DFT results

compound; symmetry; method; remark; result
Ba8Ni3Pt; R-3m; r2SCAN meta-GGA; -; "density 4.626 g/cm³; mean distance to the nearest neighbour 3.091 Å; lattice constant a 9.040 Å; lattice constant c 22.36 Å; mean distance from Pt to its 6 nearest neighbours 3.111 Å; mean distance from Ni to its 6 nearest neighbours 3.090 Å"
In2Sb2TeSe5; Pm, No. 6; rVV10; -; "density 5.805 g/cm³; mean distance to the nearest neighbour 2.832 Å; lattice constant a 7.180 Å; lattice constant b 4.167 Å; lattice constant c 9.829 Å; β of the conventional cell 104.4 °"
PbGe4Si; P3m1, No. 156; r2SCAN meta-GGA; -; "density 5.801 g/cm³; mean distance to the nearest neighbour 2.477 Å; lattice constant a 4.122 Å; lattice constant c 10.23 Å; mean distance from the Pb site to its 4 nearest neighbours 2.655 Å"
Cs4Na2AsP; P-6m2; r2SCAN meta-GGA; -; "density 3.556 g/cm³; mean distance to the nearest neighbour 3.385 Å; lattice constant a 5.360 Å; lattice constant c 12.83 Å; mean distance from the Cs site to its 11 nearest neighbours 3.844 Å"
TiCuAl; Imma, No. 74; r2SCAN meta-GGA; -; "density 5.293 g/cm³; mean distance to the nearest neighbour 2.607 Å; lattice constant a 4.949 Å; lattice constant b 5.079 Å; lattice constant c 6.908 Å; mean distance from the Ti site to its 16 nearest neighbours 2.947 Å"
Zr6In2N; Fm-3m, No. 225; DFT (PBEsol); -; "density 7.423 g/cm³; mean distance to the nearest neighbour 2.448 Å; lattice constant a 8.912 Å; mean distance from the Zr site to its first shell of neighbours 2.247 Å"
In2Ga2P3Bi; Cmm2, No. 35; r2SCAN meta-GGA; -; "density 5.443 g/cm³; mean distance to the nearest neighbour 2.489 Å; lattice constant a 8.247 Å; lattice constant b 8.362 Å; lattice constant c 5.937 Å; mean distance from the Bi site to its 4 nearest neighbours 2.711 Å"
CSi7; Cm, No. 8; r2SCAN meta-GGA; -; "density 2.502 g/cm³; mean distance to the nearest neighbour 2.134 Å; lattice constant a 12.14 Å; lattice constant b 3.642 Å; lattice constant c 6.359 Å; β of the conventional cell 100.0 °"
Hf2CP; P6_3/mmc, No. 194; r2SCAN meta-GGA; -; "density 10.95 g/cm³; mean distance to the nearest neighbour 2.412 Å; lattice constant a 3.420 Å; lattice constant c 11.98 Å; mean distance from the Hf site to its 3 nearest neighbours 2.338 Å"
TiV2CN2; P3m1, No. 156; r2SCAN meta-GGA; -; "density 5.720 g/cm³; mean distance to the nearest neighbour 2.075 Å; lattice constant a 2.815 Å; lattice constant c 8.030 Å; mean distance from the V site to its 6 nearest neighbours 2.074 Å"
SrAuAs; P6_3/mmc, No. 194; r2SCAN meta-GGA; -; "density 8.017 g/cm³; mean distance to the nearest neighbour 2.847 Å; lattice constant a 4.488 Å; lattice constant c 8.535 Å; mean distance from the Au site to its 3 nearest neighbours 2.591 Å"
V2Nb2CN3; Amm2, No. 38; r2SCAN meta-GGA; -; "density 7.182 g/cm³; mean distance to the nearest neighbour 2.140 Å; lattice constant a 2.762 Å; lattice constant b 5.765 Å; lattice constant c 9.922 Å; mean distance from the V site to its 6 nearest neighbours 2.131 Å"
Hf2TiCN2; I4/mmm, No. 139; r2SCAN meta-GGA; -; "density 10.94 g/cm³; mean distance to the nearest neighbour 2.205 Å; lattice constant a 3.147 Å; lattice constant c 13.63 Å; mean distance from the Ti site to its 6 nearest neighbours 2.244 Å"
LaCuSi3; I4mm, No. 107; r2SCAN meta-GGA; -; "density 5.357 g/cm³; mean distance to the nearest neighbour 2.573 Å; lattice constant a 4.366 Å; lattice constant c 9.324 Å; mean distance from the Cu site to its 5 nearest neighbours 2.425 Å"
SnSeS4; P2/m; r²SCAN+rVV10; -; "density 4.064 g/cm³; mean distance to the nearest neighbour 2.538 Å; lattice constant a 5.921 Å; lattice constant b 3.621 Å; lattice constant c 6.212 Å; β of the conventional cell 90.36 °"
Sc3AuIn2Al3; P-62m, No. 189; r2SCAN meta-GGA; -; "density 5.976 g/cm³; mean distance to the nearest neighbour 2.751 Å; lattice constant a 6.999 Å; lattice constant c 4.207 Å; mean distance from the Au site to its 9 nearest neighbours 2.735 Å"
SnGe3Pb8; P3m1, No. 156; r2SCAN meta-GGA; -; "density 7.595 g/cm³; mean distance to the nearest neighbour 2.815 Å; lattice constant a 4.657 Å; lattice constant c 23.21 Å; mean distance from the Pb site to its 4 nearest neighbours 2.896 Å"
KCuGaBO4; I-4, No. 82; r2SCAN meta-GGA; -; "density 4.769 g/cm³; mean distance to the nearest neighbour 1.759 Å; lattice constant a 5.019 Å; lattice constant c 6.834 Å; mean distance from the K site to its 4 nearest neighbours 2.516 Å"
YTiWIr2; I-4m2; r2SCAN meta-GGA; -; "density 12.13 g/cm³; mean distance to the nearest neighbour 2.676 Å; lattice constant a 4.312 Å; lattice constant c 10.38 Å; mean distance from the W site to its 4 nearest neighbours 2.516 Å"
AlGaO3; Cmc2_1, No. 36; r²SCAN+D3(BJ); -; "density 4.903 g/cm³; mean distance to the nearest neighbour 1.827 Å; lattice constant a 2.975 Å; lattice constant b 13.87 Å; lattice constant c 4.751 Å; mean distance from Al to its 6 nearest neighbours 1.939 Å"
WZrTe4; R3m, No. 160; r²SCAN+rVV10; -; "density 7.751 g/cm³; mean distance to the nearest neighbour 2.817 Å; lattice constant a 3.729 Å; lattice constant c 41.91 Å; mean distance from the Zr site to its 6 nearest neighbours 2.875 Å"
Na2AgI3; Immm; r2SCAN meta-GGA; -; "density 4.644 g/cm³; mean distance to the nearest neighbour 3.128 Å; lattice constant a 4.479 Å; lattice constant b 6.357 Å; lattice constant c 13.43 Å; mean distance from the I site to its 6 nearest neighbours 3.171 Å"
Mg3Co2Ga; P4/mmm, No. 123; DFT (PBEsol); -; "density 4.843 g/cm³; mean distance to the nearest neighbour 2.644 Å; lattice constant a 3.049 Å; mean distance from the Mg site to its first shell of neighbours 2.819 Å"
Ta2Al3Co3; C222, No. 21; r2SCAN meta-GGA; doubtful; "density 9.234 g/cm³; mean distance to the nearest neighbour 2.615 Å; lattice constant a 5.318 Å; lattice constant b 7.882 Å; lattice constant c 5.316 Å; mean distance from Al to its 12 nearest neighbours 2.708 Å"